Computed values

At the ωB97M-V/SMD//B3LYP-D4 level, the aqueous cleavage of the Si-N bond of SiCl(OH)2-NHSiH3 (a cluster model of nitride with leftover Cl) by acid hydrolysis with H3O⁺ (3 further explicit waters, etchant at 1 mol/L, associative path) (remark: this method missed its lab check) shows a ΔG(separated reactants → reactant complex) at 25 °C of 36.5 kJ mol⁻¹, a G_rel of the 1st TS (forming Si–O bond, 25 °C, zero at separated reactants) of 54.2 kJ mol⁻¹, a relative Gibbs energy of intermediate 1 (adduct, 25 °C, separated reactants = 0) of 31.4 kJ mol⁻¹, a Gibbs free energy change from the isolated reactants to the second transition state (hydrogen transfer) at 25 °C of 38.1 kJ mol⁻¹, a ΔG(separated reactants → adduct Int2) at 25 °C of 13.1 kJ mol⁻¹ and a free energy of the third transition state (Si-N bond breaking) with respect to the isolated reactants at 25 °C of 39.3 kJ mol⁻¹. At the DLPNO-CCSD(T)/CBS//B3LYP-D4 plus ωB97M-V/SMD solvation level, the aqueous hydrolysis of the silicon model compound Si(SiH3)F2-SiH3 at the Si-Si bond (3 further explicit waters, in pure water, associative path) (remark: this method missed its lab check) shows a ΔG(separated reactants → reactant complex) at 25 °C of 23.4 kJ mol⁻¹, a ΔG_TS1 vs. isolated reactants (Si–O bond making plus 2 H transfers, T = 25 °C) of 66.5 kJ mol⁻¹, a relative Gibbs energy of intermediate 1 (adduct, 25 °C, separated reactants = 0) of 43.5 kJ mol⁻¹, a G(TS2) − G(separated reactants) for the Si–Si bond-breaking step at 25 °C of 96.7 kJ mol⁻¹, a Gibbs free energy of the second intermediate (bond cleaved, new group on the central atom) relative to the separated reactants at 25 °C of 82.4 kJ mol⁻¹ and a ΔG of the product complex vs. separated reactants (25 °C) of -97.5 kJ mol⁻¹. At the LC-ωPBE-D3(BJ)/SMD//B3LYP-D4 level, the aqueous cleavage of the Si-O bond of Si(OH)2-O in the ring Si(OH)2O(SiH2O)4 (a cluster model of SiO2) by H3PO4 (3 further explicit waters, etchant at 1 mol/L, associative path) (remark: this method missed its lab check) shows a ΔG(separated reactants → reactant complex) at 25 °C of 4.2 kJ mol⁻¹, a relative Gibbs energy of intermediate 1 (adduct, 25 °C, separated reactants = 0) of 48.3 kJ mol⁻¹, a Gibbs free energy change from the isolated reactants to the second transition state (hydrogen transfer) at 25 °C of 59.7 kJ mol⁻¹, a ΔG(separated reactants → adduct Int2) at 25 °C of 57.9 kJ mol⁻¹, a free energy of the third transition state (Si-O bond breaking) with respect to the isolated reactants at 25 °C of 63.3 kJ mol⁻¹ and a ΔG of the product complex vs. separated reactants (25 °C) of 16.3 kJ mol⁻¹. According to DLPNO-CCSD(T)/CBS//B3LYP-D4 plus ωB97M-V/SMD solvation, the aqueous cleavage of the Si-N bond of SiH2(NH2)-NHSiH3 (a cluster model of hydrogen-rich nitride or polysilazane) by F⁻ (3 further explicit waters, etchant at 1 mol/L, associative path) (remark: this method missed its lab check) has a ΔG(separated reactants → reactant complex) at 25 °C of 24.7 kJ mol⁻¹, a G_rel of the 1st TS (forming Si–F bond, 25 °C, zero at separated reactants) of 50.6 kJ mol⁻¹, a relative Gibbs energy of intermediate 1 (adduct, 25 °C, separated reactants = 0) of 35.7 kJ mol⁻¹, a Gibbs free energy change from the isolated reactants to the second transition state (hydrogen transfer) at 25 °C of 51.0 kJ mol⁻¹, a ΔG(separated reactants → adduct Int2) at 25 °C of 33.6 kJ mol⁻¹ and a Gibbs free energy of TS3 (Si-O bond formation) relative to the separated reactants at 25 °C of 75.7 kJ mol⁻¹.